Computed values

Within SOGGA, a neutral vacancy on the palladium sublattice (V_{Pd}) (site 1 of 5) in Pd12TaY3 (P4/mmm) (32-atom supercell) is found to have a N(E) within ~0.4 eV of EF of 0.272 states/eV per atom.

Ti2Rh (I4/mmm) was studied in OFR2, where its N(E) within ~0.4 eV of EF equals 0.616 states/eV per atom.

Neutral boron at an interstitial site (B_{i}) in Ca3Pd2 (R-3) (30-atom supercell) was studied in HSE06, where its N(E) within ~0.4 eV of EF equals 0.371 states/eV per atom.

Within r²SCAN, a gold-for-cobalt substitution (Au_{Co}) in Al5CoFe4 (P4/mmm) (1 in every 4 substituted) (remark: doubtful) is found to have a N(E) within ~0.4 eV of EF of 0.522 states/eV per atom, a spin polarisation in the vicinity of the Fermi level of -20.73 %, a total spin moment per cell of 13.02 μB and a maximum local spin moment of 2.522 μB.

A neutral vacancy on the copper sublattice (V_{Cu}) in CuNiZr4 (P4/mcc) (24-atom supercell) was studied in GGA-PBEsol, where its N(E) within ~0.4 eV of EF equals 1.153 states/eV per atom.

Within r2SCAN+rVV10, a lithium-for-titanium substitution (Li_{Ti}) in B2 RuTi (Pm-3m) (1 in every 16 substituted) is found to have a N(E) within ~0.4 eV of EF of 0.301 states/eV per atom.

Fe3Co2Ni5 (P3m1) was studied in AM05, where its N(E) within ~0.4 eV of EF equals 1.298 states/eV per atom, its spin polarisation in the vicinity of the Fermi level equals -38.48 % and its maximum local spin moment equals 2.350 μB.

A tantalum-for-cobalt substitution (Ta_{Co}) in C15 Co2Ti (1 in every 16 substituted) was studied in r2SCAN+rVV10, where its N(E) within ~0.4 eV of EF equals 1.284 states/eV per atom.

Within LDA, In substituting for Sn (site 1 of 3) in TiFe6Sn6 (P6/mmm) (1 in 18) (remark: not the ground state) is found to have a N(E) within ~0.4 eV of EF of 0.986 states/eV per atom, a spin polarisation in the vicinity of the Fermi level of -25.52 %, a total spin moment per cell of 38.78 μB and a maximum local spin moment of 2.090 μB.

A tungsten-for-titanium substitution (W_{Ti}) in Ir2Sn3Ti3 (P-62m) (1 in every 9 substituted) was studied in GGA-PBEsol (remark: doubtful: the average over energy may be far from the value at the Fermi level itself, and can even change the other way), where its N(E) within ~0.4 eV of EF equals 0.694 states/eV per atom.

Ti6Ir7Al16 (Fm-3m) was studied in r²SCAN, where its N(E) within ~0.4 eV of EF equals 0.522 states/eV per atom.

Within HSE06, a neutral Pd-on-S antisite (site 2 of 3) in PdNb2S6 (C2/m) (27-atom cell) is found to have a N(E) within ~0.4 eV of EF of 0.065 states/eV per atom.

Within PBEsol+SOC, an indium-for-iridium substitution (In_{Ir}) in Al3Ir (P6_3/mmc) (x_In = 25%) is found to have a N(E) within ~0.4 eV of EF of 0.228 states/eV per atom.

Ga substituting for Si in ZrCo3Si2 (P6/mmm) (1 in 12) was studied in r²SCAN, where its N(E) within ~0.4 eV of EF equals 0.564 states/eV per atom.

Within mBEEF, the neutral indium self-interstitial (In_{i}) in Ca5Ga2In (Fmmm) (32-atom supercell) is found to have a N(E) within ~0.4 eV of EF of 0.673 states/eV per atom.

Within r²SCAN, Gd substituting for Ti in γ-TiAl (P4/mmm) (1 in 16) is found to have a N(E) within ~0.4 eV of EF of 0.657 states/eV per atom, a spin polarisation in the vicinity of the Fermi level of -2.21 %, a total spin moment per cell of 12.45 μB and a maximum local spin moment of 7.405 μB.